First-principles data

Within HSE06, a thin film exposing the (010) face of Co2Ni3As2 (thickness ≈ 11 Å, indices referred to the ordered cell, Mn substituted for the outermost Co) is found to have a spin polarization near the Fermi level of 15.56 % and a largest local magnetic moment (spin contribution) of 4.066 Bohr magnetons.

triclinic Zr8Zn3CdO2 (space group P1) was studied in r2SCAN, where its mean density of states in a window of roughly ±0.4 eV centred on E_F equals 0.716 states/eV per atom and its excess enthalpy over a mechanical mixture of C2/m Zr4Zn2O and C2/m Zr4Cd2O equals 13.69 meV per atom.

Within PBEsol, a thin film exposing the (001) face of Cu3Sn (~10 Å thick, outermost Sn replaced by In) is found to have a mean density of states in a window of roughly ±0.2 eV centred on E_F of 0.339 states/eV per atom.

A neutral Mn vacancy defect in hexagonal Nb2Mn3Rh (space group P63/mmc) (36-site supercell) was studied in HSE06, where its mean density of states in a window of roughly ±0.4 eV centred on E_F equals 0.689 states/eV per atom.

monoclinic Al2Ga3P2As3 (space group Cm) was studied in r2SCAN, where its formation energy equals -0.56 eV per atom.

A neutral Cd-on-Zn antisite (site 6 of 7) in CdZn7S6Se2 (space group P3m1) (48-atom cell) was studied in r2SCAN, where its average outward displacement of the defect's nearest neighbors equals 0.159 angstrom and its maximum host-atom displacement equals 0.173 angstrom.

A neutral Ga-on-P antisite (next to 2 Al and 2 Ga) in Ga5Al3P2As6 (space group Pm) (32-atom cell) was studied in PBEsol, where its calculated highest occupied to lowest unoccupied eigenvalue gap equals 0.000 eV.

Within evGW@r²SCAN, a substitutional Cs impurity at the Rb site in orthorhombic RbI3 (space group Pnma) (substitution level 1/8) is found to have a calculated largest spacing between adjacent energy levels near the Fermi level of 4.327 eV and a calculated highest occupied to lowest unoccupied eigenvalue gap of 4.327 eV.

Within PBEsol, a neutral H interstitial in CrZrCN (space group R3m) (28-atom cell) (remark: not the ground state; doubtful) is found to have a mean density of states in a window of roughly ±0.4 eV centred on E_F of 0.449 states/eV per atom, a spin polarization near the Fermi level of 32.97 %, a net μ_spin per cell of 11.61 Bohr magnetons and a largest local magnetic moment (spin contribution) of 2.046 Bohr magnetons.

Within PET-OMat-S (machine-learned potential), a neutral Sn vacancy defect (site 2 of 3) in monoclinic In2Sn3S7 (space group P21/m) (48-atom supercell, referenced to the pure elements) is found to have an E_form of 1.41 eV.

Within r2SCAN, the (001) surface of Fe2GeO5 (space group Cmcm) (4.7 Å film) is found to have an average distance from each atom to its closest neighbor of 1.827 angstrom, a slab thickness d between the centres of the outermost atoms of 2.738 angstrom and a shortest interatomic contact of 1.759 angstrom.

The (010) surface of K2PbSn2Se4 (space group C2/m) (6.2 Å film) was studied in r²SCAN+rVV10 (remark: doubtful: it includes the strain energy of another functional's geometry), where its surface formation energy equals 0.44 J/m².